| compound | symmetry | functional | result |
|---|---|---|---|
| monoclinic Ca2AgTaO6 | P21/m, #11 | DFT (r2SCAN) | energy above the ground-state hull 63 meV/atom; cohesive energy per atom 5.70 eV per atom; volumetric mass density 5.99 g/cm^3; heat of formation with spin-orbit effects included -2.496 eV per atom |
| tetragonal Ti5NbIn4 | P4/mmm, #123 | DFT (r2SCAN) | worst-axis ρ_0λ 186 ×10⁻¹⁶ Ω m²; degree of spin polarization of the current -11 % |